{"compound": "zinc-blende InP", "space_group": "F-43m", "system": "Fe on In's site, charge -1, spin 2, about D2d symmetry, nucleus: P with 4 In at 2.56 to 2.57 Å, 6.42 Å from the atom with the most spin, mean of 8 alike", "method": "r²SCAN on HSE06 geometries", "remark": "the isotropic part lacks core polarization", "isotropic hfcc a(³¹P) [MHz]": 4.83, "b(³¹P) (A∥ = a + 2b) [MHz]": 0.66}
{"compound": "zinc-blende GaP", "space_group": "F-43m", "system": "Zn on Ga's site next to interstitial H, charge -1, spin 1/2, about Cs symmetry, nucleus: P with 1 H at 1.51 Å, 3 Ga at 2.34 to 2.58 Å and 1 Zn at 2.42 Å, 2.58 Å from the atom with the most spin", "method": "HSE06", "remark": "this charge is never the stable one; the isotropic part lacks core polarization", "isotropic hfcc a(³¹P) [MHz]": 366, "b(³¹P) (A∥ = a + 2b) [MHz]": -23.7}
{"compound": "4H-SiC", "system": "Mg–P complex (Mg(Si)–P(C)), 4H polytype, charge +1, spin 1, on the quasi-cubic site of C and the quasi-cubic site of Si, about Cs symmetry, nucleus: P with 3 Si at 2.14 to 2.16 Å and 1 Mg at 2.36 Å, part of the defect, 3.19 Å from the atom with the most spin", "method": "PBEsol on HSE06 geometries", "remark": "the isotropic part lacks core polarization; in a test radical the isotropic part was over 25% off the all-electron value", "isotropic hfcc a(³¹P) [MHz]": 57.2, "b(³¹P) (A∥ = a + 2b) [MHz]": 15.2}
{"compound": "zircon-type HfSiO4", "system": "P–H complex (P(Si)–H(i)), charge -1, spin 1/2, about C1 symmetry, nucleus: P with 1 H at 1.40 Å and 4 O at 1.69 to 1.78 Å, part of the defect and with the most spin", "method": "DD-PBE0 on HSE06 geometries", "remark": "this charge is never the stable one; the isotropic part lacks core polarization", "isotropic hfcc a(³¹P) [MHz]": 2374, "b(³¹P) (A∥ = a + 2b) [MHz]": 139}